| Compound | Space group | System | Method | Remark | Surface energy per unit area [J/m^2] |
|---|---|---|---|---|---|
| intermetallic RuIr5 | Cmmm | (100) facet, 3.8 Å film | rMS-RPBEl | doubtful: it includes the strain energy of another functional's geometry | 3.3 |
| lanthanum copper phosphide LaCu2P2 | P4/nmm | (100) facet, 6.3 Å film | PET-MAD-S 1.6 (machine-learned potential) | - | 0.9 |
| intermetallic Ir2Co | C2/m | (100) facet, 4.7 Å film | SOGGA | doubtful: it includes the strain energy of another functional's geometry | 3.5 |
| cesium silver chloride Cs2AgCl | Cmcm | (001) facet, 14.6 Å film | GGA-PBEsol | - | 0.2 |
| intermetallic Ta6V7 | R-3m | (10-11) facet, 8.5 Å film | PET-OMat-S (machine-learned potential) | - | 2.6 |
| BeZn4S3Te2 | R3m | (11-20) surface, 5.9 Å film | GGA-PBEsol | - | 0.3 |
| NiSb2 | Pa-3 | (001) surface, 9.3 Å film | GGA-PBEsol | - | 0.7 |
| Sr2CuWO6 (strontium copper tungstate) | I4/m | (100) facet, 5.4 Å film | DFT-LDA | doubtful: it includes the strain energy of another functional's geometry | 1.2 |
| intermetallic RuSn | Pm-3m | (110) facet, 13.6 Å film | PET-MAD-S 1.6+D3(BJ) (machine-learned potential) | - | 1.6 |
| francium rubidium bromide Fr4RbBr5 | Immm | (010) facet, 10.9 Å film | r²SCAN | - | 0.1 |
| intermetallic Y2PdAg | P4/mmm | (110) facet, 14.9 Å film | PET-MAD-S 1.6 (machine-learned potential) | - | 1.1 |
| palladium selenide Pd3Se | Cmcm | (110) facet, 13.6 Å film | PET-MAD-S 1.6 (machine-learned potential) | - | 1.1 |
| barium magnesium bismuth fluoride BaMgBiF | P4/nmm | (100) facet, 13.9 Å film | HSE | - | 0.6 |
| intermetallic Pt2AuGa2 | P4/mbm | (100) facet, 11.1 Å film | MS-B86bl | doubtful: it includes the strain energy of another functional's geometry | 1.3 |
| intermetallic Ba2Mg6In | C2/m | (100) facet, 15.9 Å film | r²SCAN+D3(BJ) | - | 0.6 |
| Mg2La3Au3Sn | Amm2 | (010) surface, 19.6 Å film | HSE | doubtful: it includes the strain energy of another functional's geometry | 1.1 |